{"compound": "TaCl₄(NiPr₂)(g) dissociating to TaCl₄(g) and NiPr₂(g)", "method": "r2SCAN-D4//ωB97X-D3(BJ)", "remark": "not checked against measurements", "BDE at 0 K [eV]": 3.14}
{"compound": "amorphous indium gallium zinc oxide with an atomic ratio of In:Ga:Zn = 3:2:1", "system": "Zn atom (bonded to 4 O; to 5 O without the defect; 2.12 Å from the defect) at an O vacancy holding one H (charge +1; as H on metal; the missing O was bonded to 2 In, 1 Ga and 1 Zn; nearest metals Ga at 1.8 Å, Zn at 2.1 Å, In at 2.2 Å, In at 2.5 Å and In at 3.4 Å)", "method": "r2SCAN", "remark": "such values missed their lab check; a learned potential made the glass", "⁶⁷Zn NQCC (C_Q) [MHz]": 18.0, "quadrupole asymmetry parameter η": 0.63}